MgPt8In2 intermetallic in No. 71
functional: r2SCAN meta-GGA
bare plasma frequency ω_pl: 4.12 eV
rms electron group velocity at E_F: 3.80 ×10⁵ m/s
ρ_0 × λ: 13.3 ×10⁻¹⁶ Ω m²
minimum unscreened plasma frequency: 3.62 eV
largest principal value of ω_p: 4.63 eV
resistivity–mean free path product along the best axis: 11.2 ×10⁻¹⁶ Ω m²

K2Pt intermetallic in No. 225
functional: r2SCAN meta-GGA
m*_DOS (electrons): 1.3 m0
effective conduction band density of states (300 K): 3.8e+19 cm^-3
CB1–CB2 separation: 2.63 eV
hole mass: 25 m0
effective hole mass for density of states calculations: 32 m0
300 K effective density of valence-band states N_V: 4.5e+21 cm^-3

tantalum zinc silicide Ta4ZnSi in No. 97
functional: r2SCAN meta-GGA
reflectance at 450 nm: 52 %
reflectance at 550 nm: 51 %
reflectance at 633 nm: 52 %
reflectance at 650 nm: 52 %

LaPaSi2O8 in I-4m2
functional: r2SCAN meta-GGA
shortest Si–O distance: 1.63 Å
shortest Pa–O distance: 2.30 Å
shortest La–O distance: 2.39 Å